Simulation summary

Calculations on La (111)/Nb₂C (0001) with r2SCAN+rVV10 yield a work of separation W_sep of 2.87 J m-2, a W_adh (upper limit 2 × metal surface energy) of 1.70 J m-2, a contact angle (CA) of 0 degrees and an equilibrium interfacial distance d0 of 2.76 angstrom.
Calculations on P63/mmc MoSe2(0001) on R-3m Bi2Te3(0001) with r2SCAN+rVV10 yield a work of separation W_sep of 0.265 J m-2, a shortest nearest-neighbor distance across the interface of 3.65 angstrom and an interfacial dipole shift of 0.0531 eV.
With r2SCAN+rVV10, we obtain for Pm-3m HoRh(110) on I-42d ZnSiAs2(110) (remark: this method failed a lab check: work of separation) a work of separation W_sep of 2.10 J m-2.
Calculations on Nb (110)/BeO (10−10) with r2SCAN+rVV10 (remark: this method failed a lab check: a work of adhesion's change between two substrates) yield a work of separation W_sep of 1.04 J m-2, a W_adh (upper limit 2 × metal surface energy) of 1.04 J m-2 and a contact angle (CA) of 126 degrees.
With r2SCAN+rVV10, we obtain for I4/mmm VNi3(112) on Fm-3m Cu(111) a work of separation W_sep of 4.42 J m-2, a shortest nearest-neighbor distance across the interface of 2.49 angstrom and a Φ(film) − Φ(substrate) of 0.0871 eV.
Calculations on Fm-3m MgO(100) on Fm-3m CrN(100) with r2SCAN+rVV10 yield a work of separation W_sep of 2.93 J m-2, a shortest nearest-neighbor distance across the interface of 2.12 angstrom and an interfacial dipole shift of -1.84 eV.
Calculations on the Xe (111) [Fm-3m]/NiPS₃ (001) [C2/m] interface with r2SCAN+rVV10 yield a work of separation W_sep of 0.154 J m-2, a shortest nearest-neighbor distance across the interface of 3.90 angstrom and an interfacial dipole shift of -0.0574 eV.
With r2SCAN+rVV10, we obtain for the MoTe₂ (001) [P2₁/m]/AlGaN₂ (010) [Pmc2₁] [wurtzite (10-10)] interface (remark: this method failed a lab check: work of separation) a work of separation W_sep of 0.448 J m-2.